Computed values

Ag1 B1 C4 P4 (space group P-43m, #215)
functional: HSE06 hybrid DFT
average electron effective mass: 1.93 m0

Li3Nb2S11 (space group C2/c)
functional: GGA-PBEsol
ΔHf: -0.77 eV/atom

Ca2PbO4 (calcium plumbate) (space group I4/mmm, #139)
functional: r2SCAN meta-GGA
ΔHf: -2.13 eV/atom

Si4CGe3 (space group P3m1)
functional: r2SCAN meta-GGA
ΔHf: 0.29 eV/atom